When ordered Ge₀.₆₂₅Si₀.₃₇₅ in R3m, No. 160 (+2.4% uniaxial strain along [11-20]) is calculated with PBEsol, the computed bandgap is 0.20 eV.
We ran r2SCAN on TiZrGe in Ima2, No. 46 and found that its density is 6.443 g/cc, its nearest-neighbor distance averaged over all atoms is 2.710 Å, its lattice parameter along the a axis is 5.255 Å, its unit-cell parameter b is 6.453 Å, its lattice parameter c is 6.436 Å and its average nearest-neighbor distance at the 5-coordinate Zr site is 2.793 Å.
When BaYCuSe₃ in Cmcm, No. 63 (-3% biaxial strain in the (001) plane, other dimensions held) is calculated with PBEsol (remark: doubtful), the low-frequency dielectric constant is 15.1.
When layered LiCrO₂ in R3̄m, No. 166 is calculated with PBEsol, the magnetization M is 0.75 μ_B/atom.
We ran PBEsol on Li₂CaThTe₄ in P2/m, No. 10 and found that its speed of sound (shear waves, polycrystal) is 1.761 km/s and its elastic-constant Debye temperature TD is 190.2 K.
When VTaSi in P4/nmm, No. 129 is calculated with SCAN, the volume is 15.2 Å^3/atom.
We ran HSE06 on Cu3Au-type ZrIr₃ and found that its average DOS within approximately ±0.2 eV of the Fermi level is 0.477 states/eV per atom and its ⟨vF⟩ is 6.412 10⁵ m/s.
When TaMoCo₂ in Pmmm, No. 47 is calculated with MS1 (remark: doubtful), the ⟨vF⟩ is 3.952 10⁵ m/s.
We ran mTASK on Cs2SrGe2Se2S2 in C2/m and found that its effective mass of electrons is 0.40 m₀.
We ran r2SCAN on V₂CoC in R3m, No. 160 (on the lattice of V2IrC) (remark: doubtful; without LO-TO splitting) and found that its highest phonon wavenumber at q = 0 (without LO–TO splitting) is 696 1/cm.
We ran HSE06 on ordered Hf₁.₅Zr₀.₅Mo₃Cr in R3m, No. 160 and found that its computed bandgap is 0.00 eV.
When NaH₂N in P4̄2₁m, No. 113 is calculated with DD-RSH-CAM, the computed lowest direct band-gap energy E_dir is 6.120 eV.